formula; symmetry; method; remark; magnetic moment [μB per atom]
Cu2IrO4; P4122; DFT (r2SCAN); -; 0.43
Zn2NiO3; P-3m1, no. 164; hybrid DFT (HSE06); the magnetic order is undecided; 0.00
Y2Mg2O5; R32; DFT (r2SCAN); -; 0.00
NbV5In2; P-4m2, no. 115; DFT (r2SCAN); the magnetic order is undecided; 0.10
Nb2N3; Immm, no. 71; DFT (r2SCAN); -; 0.00
Co2GaB; C2/m, no. 12; DFT (r2SCAN); -; 0.00
CaZr3P4; R-3m, no. 166; DFT (r2SCAN); -; 0.00
cesium tin triiodide; Pnma, no. 62; DFT (r2SCAN); -; 0.00
Zn11CoMo12O48; C2, no. 5; r2SCAN+U; the magnetic order is undecided; 0.04
NiSe2; P-3m1; r2SCAN+rVV10; -; 0.00
CaFe6O10; P-1, no. 2; r2SCAN+U; -; 0.00
FeCoAl3; Cmmm, no. 65; DFT (r2SCAN); -; 0.00
In2SiO3; C2/m, no. 12; DFT (r2SCAN); -; 0.00
CuCoSc2O5; P3m1, no. 156; r2SCAN+U; the magnetic order is undecided; 0.00
Sc(AsF6)F2; P-1, no. 2; DFT (r2SCAN); -; 0.00
Ta4Ge; I4/mmm; DFT (r2SCAN); -; 0.00